tetragonal BiO₂Pr₂ (space group I4/mmm) | r²SCAN | absorption cross section per unit volume of a small sphere in water from 400 to 700 nm: 12 μm²/μm³ | absorption cross section per unit volume of a small sphere in water from 700 to 1350 nm: 22 μm²/μm³
CaNi (space group Pnma) | r²SCAN | average partial charge on calcium by Bader partitioning: 1.28 e | average partial charge on nickel by Bader partitioning: -1.28 e
monoclinic N₂O₃Zr₃ (space group Cm) | r2SCAN shifted to the HSE06 gap | photon energy at which the direct absorption coefficient reaches 1 μm⁻¹: 4.27 eV | calculated offset of the absorption onset above the band gap: 0.25 eV | photon energy at which the direct absorption coefficient reaches 10 μm⁻¹: 4.49 eV | direct absorption coefficient at 589 nm: 0.00 per μm | photovoltaic efficiency limit of a 0.5 μm film from direct optical transitions: 0.0 %
tetragonal AlGa₄Sc₅ (space group P4/mmm) | r²SCAN | per-atom electron population of the occupied Sc(3d) states: 1.9 | Sc 3d-band center vs. EF (occupied states): -2.01 eV | per-atom electron population of the occupied Ga(4s) states: 1.2 | Ga 4s-band center vs. EF (occupied states): -6.84 eV | per-atom electron population of the occupied Ga(4p) states: 2.4 | Ga 4p-band center vs. EF (occupied states): -2.79 eV
monoclinic K₅O₆Te (space group C2/m) | HSE | maximum absolute local magnetic moment on O (atomic-sphere integration): 0.26 μB
triclinic Br₈Hg₂RbTc (space group P1̄) | r2SCAN+rVV10 | mean Bader atomic volume of rubidium: 29.9 Å^3 | mean Bader atomic volume of mercury: 23.5 Å^3 | mean Bader atomic volume of technetium: 14.4 Å^3 | mean Bader atomic volume of bromine: 34.9 Å^3
triclinic CdHK₂S₄Sb (space group P1̄) | r2SCAN+rVV10 | per-atom electron population of the occupied Sb(5p) states: 2.6 | per-atom electron population of the occupied H(1s) states: 0.5 | centroid of the occupied H 1s PDOS (E_VBM = 0): -4.62 eV | per-atom electron population of the occupied S(3p) states: 4.9 | centroid of the occupied S 3p PDOS (E_VBM = 0): -1.70 eV
Y3PtSn3 (space group C2/m) | r²SCAN | atomic volume: 25.2 Å³ per atom